First-principles data

We ran PBEsol ΔSCF on r²SCAN+rVV10 geometries on a surface Ni atom (bonded to H and 5 Si, and to Si of the adsorbate; 0.2 Å above the adsorbate-free surface's top heavy atom) beside intact adsorbed SiH2(NMe2)2 on bare Pnma-NiSi(010) (shortest cell edge along b) (adsorbed at an areal density of 0.89/nm²) (remark: its lab check passed, but had no case like this; the thin slab distorts; the surface is metastable, as it has a lower form; its calibration, in a metal, may not carry over) and found that its binding energy of the Ni 2p3/2 photoemission line (zero at the Fermi level, calibrated using one measured line) is 853.21 eV. We ran r²SCAN ΔSCF on r²SCAN+rVV10 geometries on a surface Ni atom (bonded to 6 Al and 4 Ni, and to Si of the adsorbate; 0.2 Å below the adsorbate-free surface's top heavy atom) beside intact adsorbed SiF4 on bare NiAl(110) (coverage 1.08 per nm²) (remark: its lab check passed, but had no case like this; partly dissociated, with a bond stretched by over 18%) and found that its binding energy of the Ni 2p3/2 photoemission line (zero at the Fermi level, calibrated using one measured line) is 853.36 eV, its ΔBE(Ni 2p3/2) vs. the substrate peak is 0.49 eV, its initial-state Ni 2p3/2 chemical shift referenced to the substrate signal is 0.39 eV and its Ni 2p3/2 final-state shift vs. the substrate line is 0.10 eV.